Simulation summary

compound	case	functional	result
the product complex of the gas-phase protolysis Rh(CH2CHCH2)(CO)2 + CH3SH → Rh(CH3S)(CO)2 + CH3CHCH2	singlet	ωB97X-D3(BJ)	H-C bond distance (bond that forms during the reaction) 1.10 Å; Mayer bond order of the H–C bond formed in the reaction 0.96
first-order saddle point on the gas-phase protolysis pathway from Ga(CH₃)₃ + CH₃SH to Ga(CH₃S)(CH₃)₂ + CH₄	reaction path with 2S+1 = 1	ωB97X-D3(BJ)	incipient H–C bond distance 1.52 Å; Mayer bond order of the incipient H···C bond 0.31